Simulation summary

cubic RuSi [No. 221] (0.2 at.% excess Ru) was studied in r2SCAN + transition-state theory with r2SCAN vibrations (remark: this method missed its lab check on diffusion in compounds; a lower path may exist), where its activation energy for net-transport (not tracer) diffusion of Ru at 300 °C equals 3.82 eV, its log10 of the mass-transport (non-tracer) diffusion coefficient of Ru in cm²/s at 100 °C equals -50.6, its log10 of the mass-transport (non-tracer) diffusion coefficient of Ru in cm²/s at 300 °C equals -32.6, its log10 of the mass-transport (non-tracer) diffusion coefficient of Ru in cm²/s at 400 °C equals -27.6, its D0 of Ru for net transport (not tracer diffusion) equals 9 cm²/s and its activation volume for net-transport (non-tracer) diffusion of Ru equals 1.31 atomic volumes.

Within RPBE + transition-state theory with r2SCAN vibrations, orthorhombic Ru2Si [No. 62] (stoichiometric crystal) (remark: the same calculation in r2SCAN missed its lab check on diffusion in compounds; a lower path may exist) is found to have a -d ln D/d(1/kBT) at 300 °C, D being the net-transport (not tracer) diffusivity of Ru along a of 3.04 eV, a log₁₀(Da / cm² s⁻¹) for net Ru transport at 100 °C (non-tracer) of -42.0, a log₁₀(Da / cm² s⁻¹) for net Ru transport at 300 °C (non-tracer) of -27.7 and a log₁₀(Da / cm² s⁻¹) for net Ru transport at 400 °C (non-tracer) of -23.7.